The reaction Si-CH3 + H2O → Si-OH + CH4 of one molecule with one Si-CH3 bond in OSG (SiCOH) with two methyl groups per three Si atoms (modeled as Si₂₇C₁₈O₄₅H₅₄) (at one 1.83 Å bond picked for a low transition state, with the attacked Si bonded to 3 O and 1 C, and the leaving C to 3 H and 1 Si at angles of 110°, 111° and 113° to the bond, at the transition state) was studied in r2SCAN+rVV10 (remark: the glass is a bond-switching model), where its Bader charge of the attacked Si equals 3.20 e, its Bader charge of the leaving C equals -0.67 e, its Bader charge of the molecule's O equals -1.38 e and its Bader charge of the transferred H equals 0.48 e.
Within HSE06-D3(BJ)//r2SCAN+rVV10, the reaction SiH3* → SiH2* + H* (decomposition of an adsorbed fragment; the group's H moves to a surface Si atom that is three or more bonds from its site, and its Si atom bonds to a surface Si atom that is bonded to its site) at the two atoms of one dimer (Si-SiH3 and Si-H) on otherwise clean Si(001)-2×1, with one Ge atom just under the site (2.36 nm² cell) (remark: not checked against measurements; a bare dimer is flat rather than buckled in some state; its electronic state is in doubt) is found to have a reaction energy (to the product, at the best site found) of -0.89 eV.
wurtzite AlN with Gd on 8.33% of the cation sites ((0001) film at +3% biaxial strain, one quasi-random Al44Gd4N48 cell, lowest unconstrained path found for polarization reversal in 48 formula units) was studied in r2SCAN+rVV10 (remark: 4f levels left out), where its volume per cation site (at the transition state) equals 22.88 Å³, its c/a ratio (at the transition state) equals 1.520 and its theoretical band gap (at the transition state) equals 3.46 eV.
tetragonal P42/nmc ZrO₂ with Y substituting 6.25% of the cation sites and charge-compensating vacancies on 1.56% of the O sites (clamped to the polar phase's (001) plane at -3% biaxial strain, in its own lowest orientation, one quasi-random Zr30Y2O63 cell) was studied in r2SCAN+rVV10, where its mean Born effective charge of Y equals 3.99 e, its mean Born effective charge of Zr equals 5.43 e and its mean Born effective charge of O equals -2.71 e.
Within DFT (r2SCAN), a Zn atom (neighbours O at 1.95, 1.96, 2.14 and 2.18 Å; nearest metal Zn at 2.91 Å; 1.96 Å from the defect) at an O vacancy (charge +1; the missing O was bonded to 4 Zn; nearest metals Zn at 1.9 Å, Zn at 2.0 Å, Zn at 2.3 Å, Zn at 2.5 Å and Zn at 2.6 Å) in amorphous In-Ga-Zn-O (In:Ga:Zn = 1:3:6) (remark: a learned potential made the glass; it may ionize in a larger cell; this form is never the stable one in HSE06) is found to have a net s spin on the atom (in its PAW sphere) of 0.028 electrons, a net p spin on the atom (in its PAW sphere) of 0.025 electrons and a net d spin on the atom (in its PAW sphere) of 0.006 electrons.
Within r2SCAN+rVV10 on rescaled rev-vdW-DF2 geometries, In substituting for one Al atom in the top layer of Al/Sc-terminated Al₃Sc(111) (remark: the same calculation in rev-vdW-DF2 missed its lab check on pure metals) is found to have a substitution energy (In taken from gaseous InH3 minus 3/2 H2, Al returned to solid Al) of -2.31 eV and a segregation energy (from the like site 4.9 Å deep, negative if this site is favored) of -0.59 eV.
Within LAK on r2SCAN geometries, an O vacancy holding one H (charge 0; as H on metal; the missing O was bonded to 1 In, 1 Ga and 1 Zn; nearest metals In at 1.7 Å, Zn at 2.2 Å, Zn at 3.2 Å, In at 3.4 Å and Ga at 3.4 Å) in amorphous InGaZnO4 of low density (4.75 g/cm³) (remark: not checked against measurements; a learned potential made the glass; this form is never the stable one in HSE06) is found to have a standard deviation of the whole ESR pattern from In, Ga and H hyperfine splittings of 579.0 mT, a standard deviation of the whole ESR pattern from In, Ga and H hyperfine splittings (without the nucleus that adds most) of 12.3 mT and a participation ratio of the spin (as a share of a cell of about 170 atoms) of 0.026.
Within HSE06 on r2SCAN geometries, an O atom (neighbours Ga at 1.98 Å (which has 3 O), In at 2.17 Å (5 O), Zn at 2.17 Å (3 O), In at 2.21 Å (6 O); 2.8 Å from the defect) at an O vacancy holding one H (charge 0; as H on metal; the missing O was bonded to 3 In and 1 Zn; nearest metals Ga at 1.7 Å, In at 1.8 Å, In at 2.3 Å, Zn at 2.9 Å and In at 3.6 Å) in amorphous In-Ga-Zn oxide (In:Ga:Zn = 2:1:1) (remark: a learned potential made the glass; this form is never the stable one in HSE06) is found to have a net s spin on the atom (in its PAW sphere) of 0.009 electrons and a net p spin on the atom (in its PAW sphere) of 0.056 electrons.
Within r2SCAN with half a core hole, an O atom (neighbours Ga at 1.87 Å (which has 4 O), Zn at 2.00 Å (4 O), In at 2.15 Å (5 O), In at 2.43 Å (6 O)) in amorphous In-Ga-Zn-O (In:Ga:Zn = 5:1:3) (defect-free, quenched sample 2, 1 eV broadening, energy scale calibrated to ZnO's measured peak) (remark: such values missed their lab check; a learned potential made the glass) is found to have an onset of the O K-edge absorption (where the cross-section reaches 0.25 Mb) of 532.53 eV, a centroid of the O K-edge absorption (over 528 to 548 eV) of 538.50 eV, a peak energy of the O K-edge absorption (1st of 3 peaks) of 534.6 eV, a peak energy of the O K-edge absorption (2nd of 3 peaks) of 536.6 eV and a peak energy of the O K-edge absorption (3rd of 3 peaks) of 539.4 eV.
Within HISS, an Ir atom occupying a Ga lattice site (IrGa) in wurtzite gallium nitride (net spin 2 μB at charge 0 and 3 μB at charge -1) (remark: such values missed their lab check) is found to have a relaxation energy (charge 0, from the geometry of charge -1) of 0.72 eV, a Huang Rhys factor (charge 0, from the geometry of charge -1) of 19, an effective phonon energy (charge 0, along the 0/-1 configuration coordinate) of 33 meV, a relaxation energy (charge -1, from the geometry of charge 0) of 0.73 eV, a Huang Rhys factor (charge -1, from the geometry of charge 0) of 20 and an effective phonon energy (charge -1, along the 0/-1 configuration coordinate) of 32 meV.
Within r2SCAN+rVV10//rev-vdW-DF2, the reaction IrF6(g) + 3/2 SiH4(g) → Ir(s) + 3/2 SiF4(g) + 3 H2(g) (remark: this method missed its lab check, putting depositions too far uphill) is found to have an electronic reaction energy of -14.21 eV, a reaction free energy with each gas at 1 bar (200 °C) of -15.28 eV, a reaction free energy with each gas at 1 bar (300 °C) of -15.48 eV and a reaction free energy with each gas at 1 bar (400 °C) of -15.70 eV.
Within CCSD(T)//ωB97X-D3(BJ), the O-loss channel forming PbF₂⁻ in DEA to gaseous PbOF₂ (remark: not checked against measurements) is found to have a thermochemical threshold energy at 0 K of -0.66 eV.